We ran r2SCAN on Y/W co-doped tetragonal Hf0.5Zr0.5O2 (P42/nmc) with 6.25% Y and 3.12% W on the cation sites (stress-free, one quasi-random Zr15Hf14Y2WO64 cell) (remark: the same calculation in r2SCAN+rVV10 missed its lab check) and found that its mean static dielectric constant at fixed strain is 52.1, its ε_min^S (static, smallest principal value) is 20.7, its intermediate principal component of the static permittivity tensor (clamped) is 56.9 and its ε_max^S (static, largest principal value) is 78.6.